Calculated properties

crystal & symmetry & system & method & result \\
\hline
TeSe & P3$_{2}$21 & gap: HSE06, wavelength: 589, thickness: 500 & r²SCAN+D4 with independent particles and HSE06's gap & electronic permittivity by independent particles 14.42 \\
NpHf$_{4}$C$_{5}$ (neptunium hafnium carbide) & I4/mmm & - & r2SCAN meta-GGA & formation energy -0.88 eV per atom \\
LiBiOBr$_{2}$ & P4/nmm & - & rev-vdW-DF2 & density 5.90 g/cm³; energy above competing phases 50 meV/atom \\
NaAs$_{3}$Te$_{2}$ & P$\bar{3}$m1 & - & r2SCAN meta-GGA & formation energy -0.14 eV per atom \\